Calculated properties

r²SCAN gives Cu substituting for Co (next to 5 Co, 2 Nb and 6 Ti) in Ti5NbCo6 [C2/m] (1 in 12) a cell parameter a of 7.687 angstrom, a lattice parameter b of 11.77 angstrom, a unit-cell parameter c of 4.076 angstrom, a ⟨dNN⟩ (dopant site, 13-fold coordination) of 2.700 angstrom and a change in cell volume per atom of 0.793 %.

HSE predicts that a sulfur dopant on an oxygen site (6-fold site) in Mg₆SnO₈ [Fm-3m, #225] (dopant: S, 6.25%) has a cell parameter a of 8.705 angstrom, a ⟨dNN⟩ (dopant site, 6-fold coordination) of 2.327 angstrom and a change in cell volume per atom of 6.205 %.

r²SCAN gives HfTi₂N [Cmmm, #65] a cell parameter a of 4.599 angstrom, a lattice parameter b of 8.460 angstrom and a unit-cell parameter c of 3.047 angstrom.

r²SCAN predicts that a zinc dopant on an aluminum site in ScIn₂AlN₄ [P2/m, #10] (1 out of 4) has a cell parameter a of 5.500 angstrom, a lattice parameter b of 3.190 angstrom, a unit-cell parameter c of 5.506 angstrom, a ⟨dNN⟩ (dopant site, 6-fold coordination) of 2.266 angstrom and a change in cell volume per atom of 1.092 %.

r2SCAN+rVV10 predicts that a nickel dopant on a platinum site in a sheet of PtPdTe₃S (1 out of 4) has a cell parameter a of 3.893 angstrom, a geometric thickness (center to center of the outermost atoms) of 7.944 angstrom, a ⟨dNN⟩ (dopant site, 6-fold coordination) of 2.589 angstrom and a relative change in area per atom of -1.346 %.

r²SCAN predicts that MnFeAl₂ [I-4m2, #119] has a cell parameter a of 3.663 angstrom and a unit-cell parameter c of 7.945 angstrom.

r²SCAN predicts that Nb₅Ir₇ [Pmm2, #25] has a cell parameter a of 2.825 angstrom, a lattice parameter b of 13.70 angstrom and a unit-cell parameter c of 4.828 angstrom.

r²SCAN predicts that Mg₂Y₃In [P-3m1, #164] has a cell parameter a of 5.346 angstrom, a unit-cell parameter c of 6.557 angstrom, a crystal density of 4.401 g/cm^3, a mean nearest-neighbour (NN) spacing of 3.218 angstrom and a minimum atomic pair distance r_min of 3.199 angstrom.

r²SCAN predicts that Ga₇AlN₅P₃ [P3m1, #156] has a cell parameter a of 3.415 angstrom and a unit-cell parameter c of 22.59 angstrom.

r²SCAN predicts that a hafnium dopant on a titanium site in TiIrSi [Pnma, #62] (dopant: Hf, 12.5%) has a cell parameter a of 6.296 angstrom, a lattice parameter b of 3.867 angstrom, a unit-cell parameter c of 7.229 angstrom, a ⟨dNN⟩ (dopant site, 11-fold coordination) of 2.842 angstrom and a change in cell volume per atom of 1.112 %.

HSE06+D3 predicts that ZnSe [R-3m, #166] has a cell parameter a of 4.052 angstrom, a unit-cell parameter c of 19.59 angstrom, a crystal density of 5.165 g/cm^3, a mean nearest-neighbour (NN) spacing of 2.443 angstrom and an average distance from Se to its 4 nearest neighbors of 2.492 angstrom. When ZnSe (F-43m) is measured, the density is 5.266 g/cm³.

r²SCAN predicts that BaMgAl [P4/nmm, #129] has a cell parameter a of 4.883 angstrom, a unit-cell parameter c of 8.176 angstrom, a crystal density of 3.213 g/cm^3, a mean nearest-neighbour (NN) spacing of 3.162 angstrom and an average distance from Al to its 4 nearest neighbors of 2.930 angstrom.

r²SCAN gives a cobalt dopant on a rhodium site in RhIn₂ [P4/mmm, #123] (1 out of 8) a cell parameter a of 4.582 angstrom, a unit-cell parameter c of 2.988 angstrom, a ⟨dNN⟩ (dopant site, 10-fold coordination) of 2.749 angstrom and a change in cell volume per atom of -1.085 %.

r²SCAN predicts that a sulfur dopant on a selenium site (6-fold site) in ScAgSe₂ [R3m, #160] (1 out of 14) has a cell parameter a of 3.904 angstrom, a unit-cell parameter c of 21.36 angstrom, a ⟨dNN⟩ (dopant site, 6-fold coordination) of 2.623 angstrom and a change in cell volume per atom of -1.169 %.

r²SCAN predicts that an antimony dopant on a silicon site (site 4 of 4) in NbW₃Si₈ [P4/mmm, #123] (1 out of 32) has a cell parameter a of 3.238 angstrom, a unit-cell parameter c of 15.88 angstrom, a ⟨dNN⟩ (dopant site, 10-fold coordination) of 2.739 angstrom and a change in cell volume per atom of 1.356 %.

r²SCAN predicts that Zr substituting for Hf (site 1 of 3) in Hf5Zn [Cmmm] (1 in 30) has a cell parameter a of 4.381 angstrom, a lattice parameter b of 13.02 angstrom, a unit-cell parameter c of 4.369 angstrom, a ⟨dNN⟩ (dopant site, 12-fold coordination) of 3.079 angstrom and a change in cell volume per atom of 0.134 %.

GGA-PBEsol predicts that I substituting for Te (site 1 of 2) in Pt3SSe3Te2 [P1] (1 in 8) has a cell parameter a of 3.827 angstrom, a lattice parameter b of 5.012 angstrom, a unit-cell parameter c of 10.11 angstrom, a ⟨dNN⟩ (dopant site, 3-fold coordination) of 2.718 angstrom and a change in cell volume per atom of 0.640 %.

r²SCAN gives NbIr5 [P2/m] a cell parameter a of 3.885 angstrom, a lattice parameter b of 3.891 angstrom, a unit-cell parameter c of 6.133 angstrom, a crystal density of 19.90 g/cm^3, a mean nearest-neighbour (NN) spacing of 2.713 angstrom and an average distance from Nb to its 12 nearest neighbors of 2.741 angstrom.

GGA-PBEsol gives Pb₆SSe₂Te₃ [P1, #1] a cell parameter a of 4.414 angstrom, a lattice parameter b of 7.628 angstrom and a unit-cell parameter c of 11.67 angstrom.

GGA-PBEsol predicts that a phosphorus dopant on an arsenic site in NaCl-type NpAs (1 out of 16) has a cell parameter a of 5.709 angstrom, a ⟨dNN⟩ (dopant site, 6-fold coordination) of 2.808 angstrom and a change in cell volume per atom of -0.605 %.

GGA-PBEsol predicts that BaMgAgGa [R3m, #160] has a cell parameter a of 4.699 angstrom and a unit-cell parameter c of 17.18 angstrom.

r²SCAN predicts that a sheet of HfSTe has a cell parameter a of 3.834 angstrom, a lattice parameter b of 6.582 angstrom, a mean nearest-neighbour (NN) spacing of 2.650 angstrom, a geometric thickness (center to center of the outermost atoms) of 3.626 angstrom and an average distance from Te to its 3 nearest neighbors of 2.902 angstrom.

r²SCAN gives a carbon dopant on an oxygen site in rock-salt NiO (1 out of 16) (remark: not the ground state) a cell parameter a of 4.172 angstrom, a ⟨dNN⟩ (dopant site, 6-fold coordination) of 2.004 angstrom and a change in cell volume per atom of -1.173 %.

r²SCAN predicts that Ga substituting for Si (site 2 of 2) in Ti10Ge3Si3 [Amm2] (1 in 6) has a cell parameter a of 5.169 angstrom, a lattice parameter b of 13.00 angstrom, a unit-cell parameter c of 7.505 angstrom, a ⟨dNN⟩ (dopant site, 11-fold coordination) of 2.760 angstrom and a change in cell volume per atom of 0.534 %.

r²SCAN predicts that RaCoTeO₆ [P312, #149] has a cell parameter a of 5.071 angstrom and a unit-cell parameter c of 6.019 angstrom.

r²SCAN predicts that VAgAl₂ [P4/mmm, #123] has a cell parameter a of 2.753 angstrom and a unit-cell parameter c of 7.989 angstrom.

r²SCAN gives CaYAgAl [F-43m, #216] a cell parameter a of 7.323 angstrom.

r²SCAN gives an oxygen dopant on a nitrogen site in Hf₅Zr₂N₂ [C2/m, #12] (1 out of 8) a cell parameter a of 10.29 angstrom, a lattice parameter b of 4.428 angstrom, a unit-cell parameter c of 7.245 angstrom, a ⟨dNN⟩ (dopant site, 6-fold coordination) of 2.265 angstrom and a change in cell volume per atom of -0.149 %.

r²SCAN predicts that TaMoB [Cmcm] has a cell parameter a of 3.250 angstrom, a lattice parameter b of 14.91 angstrom, a unit-cell parameter c of 3.161 angstrom, a crystal density of 12.48 g/cm^3, a mean nearest-neighbour (NN) spacing of 2.254 angstrom and a minimum atomic pair distance r_min of 1.891 angstrom.

GGA-PBEsol predicts that S substituting for F in SrMoF6 [Fm-3m] (1 in 24) has a cell parameter a of 8.644 angstrom, a d_avg (doped site to nearest atom) of 2.134 angstrom and a change in cell volume per atom of -1.848 %.

r2SCAN+D3(BJ) gives an arsenic dopant on a sulfur site (site 1 of 7) in Nb₂Mo₂S₇Se [P3m1, #156] (1 out of 21) a cell parameter a of 3.265 angstrom, a unit-cell parameter c of 24.70 angstrom, a ⟨dNN⟩ (dopant site, 3-fold coordination) of 2.597 angstrom and a change in cell volume per atom of 0.457 %.

r²SCAN predicts that PdCu₆ [R-3m, #166] has a cell parameter a of 4.077 angstrom and a unit-cell parameter c of 17.56 angstrom.